{"formula": "AlN", "case": "N vacancy defect next to Si on the Al site, charge +1, spin 1/2, about Cs symmetry, nucleus: Al with 4 N at 1.87 to 1.92 Å, 3.09 Å from the atom with the most spin, mean of 2 alike", "xc": "HSE", "²⁷Al CQ [MHz]": 3.68, "EFG asymmetry parameter η": 0.62, "Voronoi atomic spin population ρ [electrons]": 0.007, "Ns↑ − Ns↓ in the atom's PAW sphere [electrons]": 0.002, "atomic p spin population ρp (PAW sphere) [electrons]": 0.003, "atomic d spin population ρd (PAW sphere) [electrons]": 0.002}
{"formula": "α-Al2O3", "sg": "R-3c", "case": "interstitial Ni, charge +3, spin 1/2, about Ci symmetry, nucleus: Al with 6 O at 1.80 to 2.12 Å, 2.85 Å from the atom with the most spin, mean of 2 alike", "xc": "HSE", "²⁷Al CQ [MHz]": 3.06, "EFG asymmetry parameter η": 0.82, "Voronoi atomic spin population ρ [electrons]": -0.001}